Simulation summary

HSE06 (relaxed in HSE06) + transition-state theory with r2SCAN prefactors run on interstitial H2 molecule in a-InZnO with In:Zn = 2:1, averaged over sites bordering voids (remark: a learned potential made the glass; not checked against measurements; only 4 of 8 sites gave a value) finished: log10 of the lowest-barrier hop's rate per second (charge 0, from one H on metal and a hydroxyl to H2, at 100 °C) = 4.5, log10 of the lowest-barrier hop's rate per second (charge 0, from one H on metal and a hydroxyl to H2, at 250 °C) = 7.0, log10 of the lowest-barrier hop's rate per second (charge 0, from one H on metal and a hydroxyl to H2, at 400 °C) = 8.4
PBEsol run on wurtzite AlN with Li on 12.5% of the cation sites and Hf on 25% of the cation sites, stress-free, one quasi-random Al30Hf12Li6N48 cell, single domain (remark: the same calculation in r2SCAN+rVV10 missed its lab check) finished: d33 = 63.4 pm/V, d31 = -21.4 pm/V, d15 = -1.9 pm/V, d33,f of a substrate-clamped film along the c axis = 25.71 pm/V
HSE06 run on F interstitial defect in a low-density amorphous InGaZnO4 network (4.75 g cm⁻³), site of a twofold-coordinated fluoride anion at charge -1, F–Zn and F–In distances of 1.95 and 2.25 Å respectively, Fermi energy at the conduction band edge, with respect to ½F2 (remark: a learned potential made the glass; not checked against measurements; one site in one model) finished: defect formation energy, q = -1 = -3.04 eV
transition-state theory on rev-vdW-DF2//r2SCAN+rVV10 run on a-SiO2, surface OH number density = 4.1 per nm², etch step (*O)3Si(OH) + HI(g) → (*O)3SiI + H2O(g) (HI replacing OH), initial Si site coordination: 4 O at 1.59/1.61/1.64/1.65 Å, A_cell = 1.45 nm² (remark: r2SCAN+rVV10 missed its lab check on barriers; a lower path may exist; one patch of a glass that a learned potential made; one site of one small amorphous model; the surface is metastable, as it has a lower form) finished: log10 of the rate per empty site in s⁻¹ for gas-phase reactant at 1 Torr crossing the barrier at 25 °C = -20.1, log10 of the rate per empty site in s⁻¹ for gas-phase reactant at 1 Torr crossing the barrier at 250 °C = -10.4, log10 of the rate per empty site in s⁻¹ for gas-phase reactant at 1 Torr crossing the barrier at 600 °C = -5.1, log10 k (k in s⁻¹) at 25 °C, starting from the adsorbed state = -15.5, log10 k (k in s⁻¹) at 250 °C, starting from the adsorbed state = -3.3, log10 k (k in s⁻¹) at 600 °C, starting from the adsorbed state = 3.2
transition-state theory on rev-vdW-DF2//r2SCAN+rVV10 run on clean (110) facet of W, reaction Hf(OtBu)4 → C16H35HfO4* + H* (by C-H scission; Hf(OtBu)4 = tetrakis(tert-butoxo)hafnium) at a full inhibitor layer of butanal (bound by butanal → C4H7O* + ½ H2; 4.0 per nm²), less one molecule per cell,, 1.48 nm² supercell, gas pressure 10 Pa (remark: not checked against measurements; assumes that the H is carried off; with estimated vibrations) finished: log10 of the site-normalised net rate (s⁻¹) at 150 °C, parallel reactions not considered = -6.4, log10 of the site-normalised net rate (s⁻¹) at 250 °C, parallel reactions not considered = -6.6, log10 of the site-normalised net rate (s⁻¹) at 350 °C, parallel reactions not considered = -6.7
B2GP-PLYP-D3(BJ)//ωB97X-D3(BJ) run on gaseous PbOF2, name: difluorooxolead (remark: not checked against measurements; not a one-electron transition, so may not be a spectrum's first strong band) finished: anion VDE = 4.76 eV
r2SCAN run on monoclinic ZrO2 in P2_1/c, Cl_O-F_i, charge +2, on the O site with 3 Zr at 2.05 to 2.16 Å, atom: Cl with 2 O at 1.78 to 2.05 Å and 5 Zr at 2.47 to 3.23 Å, part of the defect finished: ground-state partial charge on chlorine from Bader analysis = 0.08 e
HSE06 on r2SCAN geometries run on La interstitial in amorphous SiOCN with an H content of 11%, averaged over cells with only the lowest-energy site of each counted (remark: not checked against measurements; the glass is a bond-switching model; charge or spin leaves the guest in some cells) finished: trap level E_t − E_v (+1/0) = 3.86 eV
rev-vdW-DF2 run on the reaction MoF6* → MoF5* + F* on Mo(110) precovered with 10.7 Si per nm², 1.12 nm² cell (remark: this method missed its lab check on clean surfaces' barriers; the surface itself rearranges; only an estimate, as no saddle converged; the clean surface's value is doubtful; further bonds break past the saddle) finished: difference in gas-referenced transition-state energy between the covered and clean surfaces (covered − clean) = 0.16 eV
LDA + Landauer transport run on Mn solute at the Cu Σ5(310)[001] STGB (fcc), replacing Cu, 4.95 solute atoms per nm² (remark: the same calculation in r2SCAN missed its lab check on pure metals' clean boundaries; the functionals differ widely on the added resistance; what a magnetic solute adds depends strongly on the functional; may not be converged) finished: spin-up RA product = 0.350 fΩ m², spin-down RA product = 0.711 fΩ m²
HISS run on extra H atom at an interstitial site near the amorphous SiO2/amorphous InGaZnO4 interface, distance to interface 2 = 6.0 Å, in a-InGaZnO4, CN(O) = 1 at q = +1, CN(In) = 1 and CN(Zn) = 1 at q = -1 (remark: one site in one model; shallow levels aren't counted) finished: thermodynamically stable charge state for all Fermi levels in the gap of amorphous InGaZnO4 = 1 e
r2SCAN+rVV10 run on initially clean TiN(100) with 5.6 nm⁻² N exchanged for O, 0.71 nm² surface cell finished: ⟨q_Bader⟩, added O, CN_Ti = 5 = -1.46 e, mean length of the O-Ti bonds formed by added O with Ti coordination number 5 = 2.203 angstrom
r2SCAN on r2SCAN+rVV10 geometries run on unsupported (0001) nanosheet of 10 cation layers taken from the wurtzite polymorph of AlN (P6_3mc), 2×2 cell, with 1 × (N³⁻ added on the positive face and N³⁻ taken off on the negative face) per 33 Å² cell (remark: not checked against measurements; unsure, as the film's gap is nearly or fully closed in r2SCAN+rVV10) finished: surface energy per unit area (mean of both faces) = 3.4 J/m², relative energy (bulk P63mc wurtzite taken as zero) = 353.8 meV per cation, energy change ΔE on adding charges to the faces of the bare film, per pair (negative if exothermic) = -2.394 eV, E_vac at the face with positive polarisation charge referenced to E_vac at the face with negative polarisation charge = -0.30 eV
r2SCAN+rVV10//rev-vdW-DF2 run on the reaction NH2N* → NHN* + H* on Ru(10-15) (remark: the same calculation in rev-vdW-DF2 missed its lab check) finished: energy barrier for the surface reaction from the adsorbed initial state = 0.68 eV
r2SCAN+rVV10 run on LaF3(0001), ligand transfer F* + SiCl4 → Cl* + SiFCl3, which hands Cl to a top La atom (originally bonded to 9 F; already with 2 Cl in place of as many F), 1.33 nm² cell (remark: other bonds change too) finished: ZPE(TS) − ZPE(adsorbed state) = 0.01 eV, zero-point energy correction to the transition-state energy, relative to the separated reactants = 0.03 eV, ZPE(separated products) − ZPE(separated reactants) = 0.02 eV
RPBE run on Cu occupying a Ni site at the coincidence-site-lattice Σ9 (221)[1-10] symmetric tilt boundary in CsCl-type NiAl, one solute per 0.74 nm² of boundary area (remark: not checked against measurements) finished: minimum segregation energy over all sites, relative to a substitutional site in bulk NiAl (negative if bound) = -0.32 eV
r2SCAN run on RuAl in Pm-3m, unsupported nanowire of diameter 0.95 nm with its axis along [100], made, 16 atoms per unit cell, composition Al8Ru8, T = 300 K, transport along the wire axis (remark: not checked against measurements; magnetic here, unlike the bulk, perhaps spuriously; functionals differ widely on its moments) finished: ballistic Landauer conductance at μ − E_F = -0.2 eV = 13.3 G₀, ballistic Landauer conductance at μ − E_F = -0.1 eV = 12.2 G₀, ballistic Landauer conductance at μ − E_F = +0.1 eV = 11.3 G₀, ballistic Landauer conductance at μ − E_F = +0.2 eV = 11.3 G₀
r2SCAN on r2SCAN+rVV10 geometries run on bare Si(100), with buckled dimers (p(2×2)), F atom (bonded to Si; one of 2 alike) of intact adsorbed SiF2, coverage 0.85 per nm² finished: Bader effective charge of fluorine in the ground state = -0.85 e, Bader charge on F in the core-hole state, including the charge of the hole = -0.05 e, number of electrons gained by the adsorbate on core-hole formation from Bader analysis, which overestimates the charge transfer = 0.78, highest minus lowest initial-state F 1s core-level shift (CLS) among like atoms = 0.09 eV
HSE06 run on Cl_O in amorphous In-Ga-Zn-O (In:Ga:Zn = 1:2:1), site-averaged value (remark: a learned potential made the glass; not checked against measurements; the sites that gave a value needn't be typical) finished: O-vacancy filling reaction energy vs. ½Cl2 (q_empty = 0, q_filled = +1, E_F at CBM, favorable below zero) = -1.88 eV, O-vacancy filling reaction energy vs. ½Cl2 (q_empty = +2, q_filled = +1, E_F at CBM, favorable below zero) = -2.37 eV
r2SCAN run on interstitial Na in amorphous W2N, relaxation started from the biggest holes in the network, averaged over sites (remark: a learned potential made the glass) finished: Bader partial charge of sodium at rest, not at the saddle point = 0.81 e, Bader volume of Na at its equilibrium site = 6.5 Å³, on-site magnetic moment of sodium in its relaxed configuration = 0.0 μ_B, shortest interatomic distance from Na after relaxation = 2.19 angstrom
ωB97X-D3(BJ) run on gaseous SnBr2I⁺, singlet, cation of: dibromoiodotin finished: r(Sn-Br) (center to ligand) = 2.366 angstrom, Sn–I interatomic distance = 2.536 angstrom, θ_Br-Sn-Br = 116 deg, ∠Br–Sn–I = 122 deg
ωB97M-V//ωB97X-D3(BJ) run on gas-phase electron-impact dissociative ionization ZrClI + e⁻ → I⁺ + ZrCl + 2e⁻ (remark: not checked against measurements; includes a large, rough spin-orbit shift; a ground state's spin is unsure) finished: thermodynamic threshold (T = 0 K) = 14.13 eV
DD-PBE0 on HSE06 geometries run on α-Al2O3 in R-3c, P on Al's site, charge -1, spin 1/2, about C3 symmetry, nucleus: P with 3 O at 1.88 to 1.90 Å, part of the defect and with the most spin (remark: the isotropic part lacks core polarization) finished: ³¹P isotropic hyperfine interaction a_iso = -254 MHz, ³¹P anisotropic hyperfine coupling constant b (A∥ = a + 2b) = 341 MHz
r2SCAN+rVV10 run on polar Pca2₁ phase of Hf0.5Zr0.5O2 with 18.8 cat.% Nd and compensating vacancies on 4.69% of O sites, zero stress, single Hf13Zr13Nd6O61 SQS, single domain, axis 1 ∥ long axis, axis 3 ∥ P (fluorite reference) (remark: the polar phase is strongly distorted) finished: frozen-ion piezoelectric constant e33 = 0.34 C/m2, ionic contribution to the piezoelectric coefficient e33 = -0.33 C/m2, C33 at fixed internal atomic coordinates = 413 GPa
ωB97M(2)//PBE0-D3(BJ) run on gas-phase reaction BCl2(StBu) → BCl2(SH) + Me2C=CH2 (remark: not checked against measurements) finished: Δ‡H at 298 K (one step) = 223.4 kJ/mol
LAK on r2SCAN geometries run on amorphous gallium-zinc oxide (1:1 Ga:Zn), O atom (neighbours Ga at 1.82 Å (which has 3 O), Zn at 1.98 Å (4 O), Zn at 2.02 Å (5 O), Zn at 2.34 Å (5 O); 3.15 Å from the defect) at an O vacancy (charge +1; the missing O was bonded to 2 Ga and 1 Zn; nearest metals Ga at 1.8 Å, Zn at 2.2 Å, Ga at 2.9 Å, Zn at 2.9 Å and Ga at 3.2 Å) (remark: not checked against measurements; a learned potential made the glass; this form is never the stable one in HSE06) finished: ¹⁷O isotropic hyperfine coupling constant = -46.1 MHz, ¹⁷O hyperfine tensor eigenvalue closest to zero = -33.7 MHz, ¹⁷O hyperfine tensor eigenvalue of second-largest magnitude = -33.9 MHz, largest-magnitude principal value of the ¹⁷O hyperfine tensor = -70.7 MHz
HSE06 on r2SCAN geometries run on In2O3 with an amorphous structure, H atom (neighbours In at 1.82 Å (which has 4 O), In at 1.86 Å (5 O); nearest O at 2.43 and 2.60 Å) at interstitial H (charge -1; as H on metal; nearest metals In at 1.8 Å, In at 1.9 Å, In at 3.2 Å, In at 3.3 Å and In at 3.4 Å) (remark: such values missed their lab check, which had only other elements; a learned potential made the glass; usually not the lowest form at this charge; includes a lasting rearrangement of the glass) finished: ²H quadrupolar coupling constant (C_Q) = 0.086 MHz, asymmetry parameter η of the electric field gradient tensor = 0.09
r2SCAN+SOC run on LaCo2B2 in I4/mmm, r2SCAN-optimized geometry finished: product of bulk resistivity and electron mean free path for current along a, with constant mean free path = 16.5 ×10⁻¹⁶ Ω m², c-axis ρ₀λ figure of merit in the constant-mean-free-path approximation = 12.3 ×10⁻¹⁶ Ω m², ρ·λ (constant-MFP model, with ρ taken as 3/Tr σ) = 14.8 ×10⁻¹⁶ Ω m²
transition-state theory on PBE0-D3(BJ) run on gas-phase reaction InH2I → InH + HI (remark: not checked against measurements) finished: decadic logarithm of k∞ in s⁻¹ at a temperature of 200 °C = -3.9, decadic logarithm of k∞ in s⁻¹ at a temperature of 300 °C = -0.8, decadic logarithm of k∞ in s⁻¹ at a temperature of 400 °C = 1.3
r2SCAN+SOC run on cubic ZrC, r2SCAN-optimized geometry finished: ballistic-limit conductance per cross-sectional area, current crossing the (001) plane = 0.212 ×10¹⁵ S/m², ballistic-limit conductance per cross-sectional area, current crossing the (110) plane = 0.222 ×10¹⁵ S/m², ballistic-limit conductance per cross-sectional area, current crossing the (111) plane = 0.230 ×10¹⁵ S/m²
LDA run on monoclinic HfO2 (P21/c) alloyed with La and Nb at 6.25% and 6.25% of the metal sites, respectively, in-plane lattice fixed to the polar phase's (001) plane at -2% biaxial strain, most stable orientation of this phase, one Hf28La2Nb2O64 special quasirandom structure (remark: not checked against measurements) finished: calculated band gap (counting any defect levels) = 3.0 eV
HSE06-D3(BJ)//r2SCAN+rVV10 run on non-crystalline HfO2 with 6.7 surface OH groups per square nanometer, reaction O-[C4H12NSi]* + Hf(MeCp)2Me2 → O-Hf(MeCp)2Me* + [C4H12NSi]Me (Hf(MeCp)2Me2 = dimethylbis(methylcyclopentadienyl)hafnium) at a full inhibitor layer of bis(dimethylamino)dimethylsilane (bound by SiMe2(NMe2)2 + H* → SiC4H12N* + C2H7N; 1.7 per nm²), 1.19 nm² supercell (remark: not checked against measurements; crowded by its periodic images; from a constrained structure, not a true saddle; one patch of a glass that a learned potential made; other bonds change too) finished: surface reaction barrier starting from the adsorbed state = 3.82 eV